Calculated properties

titanium disilicide (TiSi2) (Cmcm, orthorhombic), free-standing [100] NW (diameter 0.78 nm), modeled as a periodic Ti4Si8 cell of 12 atoms by r²SCAN (remark: not checked against measurements; magnetic here, unlike the bulk, perhaps spuriously) -> energy ΔE above the bulk crystalline phase (T = 0 K) 0.955 eV per atom, effective surface energy γ_eff at 0 K (excess energy per nominal area) 2.11 J/m2
reaction of SiBr2I2 with HI to form SiBrI3 and HBr in the gas phase by PBE0-D3(BJ)//ωB97X-D3(BJ) (remark: the same calculation in ωB97M-V missed its lab check on activation energies) -> activation enthalpy ΔH‡ at 298 K for the singlet pathway from isolated reactants 146.8 kJ mol⁻¹
monoclinic hafnium oxide (P2_1/c, monoclinic), complex formed by substitutional strontium on the hafnium site and an oxygen vacancy defect (SrHf–VO), charge +1, spin 1/2, on the O site with 3 Hf at a mean 2.08 Å, about C1 symmetry, nucleus: Hf with 7 O at 2.04 to 2.26 Å, 2.21 Å from the atom with the most spin by PBEsol on HSE06 geometries (remark: this charge is never the stable one) -> spin density integrated over the atom's Voronoi cell -0.007 electrons
amorphous InGaZnO4 surface with 6.9 OH groups per nm², band of the Si-Cl stretch of Cl bonded to Si (mixed with the skeletal bend at Si bonded to Cl, two O and Si; the lower in wavenumber of 2 such; one mode per cell) at the reacting site after the step O-H* + O-Si(SiCl3)Cl2* → (O)2Si(SiCl3)Cl* + HCl (earlier: Si2Cl6 binds at O-H and loses Cl as HCl; SiCl3 = trichlorosilyl), computational cell 1.2 nm² in area by r2SCAN+rVV10 (remark: not checked against measurements; one small patch, and a learned potential made the glass; the product may have lower forms) -> integrated IR absorption intensity per cell, polarised along the surface normal 1.6 km/mol
diamond(100)-(2×1), with one H on each dimer atom, etch step (*C)2(*CH)CH + Cl(g) → (*C)2(*CH)C• + HCl(g) (Cl• taking H), 1.01 nm² cell by HSE06-D3(BJ)//r2SCAN+rVV10 with a CCSD(T) cluster correction (remark: not checked against measurements; without the halogen atom's spin-orbit coupling) -> energy change of reaction, separated reactants to products after desorption 0.25 eV
Al(C2H5)2* → Al(C2H5)* + C2H5* on Al-terminated Ni2Al3(10-11) by harmonic transition-state theory on optB88-vdW//rev-vdW-DF2 (remark: the same calculation in rev-vdW-DF2 missed its lab check on barriers; the saddle has no imaginary mode on a rigid slab) -> log10 k_fwd (s⁻¹) at 200 °C 12.3, log10 k_fwd (s⁻¹) at 300 °C 12.3, log10 k_fwd (s⁻¹) at 400 °C 12.3, log10 of the site-normalized backward rate constant in s⁻¹ at unit coverages, 300 °C 6.0
the aqueous oxidation of the Si-Si bond of Si(SiH3)(OH)2-SiH3 (a cluster model of silicon) by Cl2, 3 further explicit waters, etchant at 1 mol/L, one-step oxidation by ωB97M-V/SMD//B3LYP-D4 (remark: this method missed its lab check) -> Δ‡G at 25 °C (greatest increase from the reactants or any preceding local minimum) 68.9 kJ mol⁻¹, log₁₀(k_TST/s⁻¹) per bond (25 °C, [etchant] = 1 M) 0.7, log_10 of the per-bond second-order Eyring rate constant (M⁻¹ s⁻¹) at 25 °C in the dilute limit 0.7
Ta substituting for one Al atom in the outermost atomic layer of Al-terminated NiAl(100) by BEEF-vdW on rescaled rev-vdW-DF2 geometries (remark: the same calculation in rev-vdW-DF2 missed its lab check on pure metals; the clean slab may be magnetic) -> substitution energy of Ta for Al relative to bulk Ta and bulk Al 1.58 eV
hydroxylated m-ZrO2(-111) slab with 4.5 bridge-bonded OH per nm² of surface, Cl atom (bonded to Si; one of 3 alike) of intact adsorbed Si2Cl6, surface concentration Γ = 0.75 nm⁻² by HSE06 ΔSCF on r2SCAN+rVV10 geometries (remark: its lab check passed, but had no case like this; partly dissociated, with a bond stretched by over 18%; a bond of the surface opens) -> Cl 2p3/2 core-level binding energy (CLBE, from the surface's pre-adsorption vacuum level, aligned to one measured peak) 204.09 eV
zinc-blende GeSi, substitutional gold on the silicon site (AuSi), chemically ordered alloy, total spin moment of 1 μ_B in the 0 charge state and 0 μ_B in the -1 charge state by DD-r2SCAN + one-dimensional multiphonon theory with HSE06 coupling (remark: the spin is unsure; from an extrapolated curve; other routes probably dominate; such values missed their lab check badly, and real capture can be far faster) -> direct multiphonon hole capture cross-section at 300 K, charge state -1 1.8e-20 cm²
I* on Ru(0001) in the presence of 1.9 adsorbed MeCp per nm², slab area 1.59 × 10⁻¹⁴ cm² per cell by rev-vdW-DF2 (remark: this method missed its lab check on clean surfaces; the clean surface's cell may differ in width) -> adsorption energy relative to that on the clean surface (positive = destabilized) 0.03 eV
thermal atomic layer deposition of Ir on Ir(111) from IrCl(CO)3 and CH3OH, with IrCl(CO)3 dosed first, doses: 10 Pa for 2 s then 100 Pa for 10 s, with 5 s purges by a mean-field microkinetic model on RPBE//rev-vdW-DF2 (worse than guessing on published processes) (remark: this model missed its lab check; the model has no sink for the precursor's carbon, so any that stays limits growth; unlimited, CVD-like growth from an endless supply of gas) -> net number of Ir atoms deposited per unit area per cycle at 400 °C 570 atoms/nm²
gaseous AlH2(tBu), name: (tert-butyl)dihydridoaluminium by binary-encounter-Bethe (BEB) theory on G0W0 levels//ωB97X-D3(BJ) (remark: not checked against measurements) -> position of the maximum in the electron ionisation cross-section 66 eV
amorphous In-Zn oxide (In:Zn = 2:1), O atom (bonded to 3 In and 1 Zn; 3.31 Å from the defect) at an O vacancy with one H 2.5 Å away (charge -1; as H on metal; the missing O was bonded to 4 In; the metals nearest to the vacant site are In at 1.6 Å, In at 1.9 Å, In at 2.4 Å, In at 2.6 Å and Zn at 3.6 Å) by r²SCAN (remark: not checked against measurements; a learned potential made the glass; it may ionize in a larger cell; metals trap two of the electrons, and in HSE06 such forms are almost never as stable as charge +1; without the cell's charged background, about 0.2 eV higher per unit of positive charge; with the core hole its sign may differ) -> initial-state contribution to the O 1s binding energy shift from the average over O atoms in the defect-free film -0.29 eV, ΔE_B(O 1s, initial state) with respect to the same site in the defect-free cell -0.06 eV
amorphous In-Ga-Zn oxide (In:Ga:Zn = 1:3:2), O atom (bonded to 3 Ga at 1.84 to 1.96 Å), defect-free, quenched sample 8 by LAK on r2SCAN geometries (remark: such values missed their lab check; a learned potential made the glass) -> ¹⁷O C_Q 3.80 MHz
the gas-phase ligand exchange Ta(N(CH3)2)5 + SiH2Cl2 → TaH(N(CH3)2)4 + SiHCl2N(CH3)2 by ωB97M-V//ωB97X-D3(BJ) -> Eckart tunneling correction factor for the highest transition state at 100 °C 1, Eckart tunneling correction factor for the highest transition state at 200 °C 1, Eckart tunneling correction factor for the highest transition state at 300 °C 1, Eckart tunneling correction factor for the highest transition state at 400 °C 1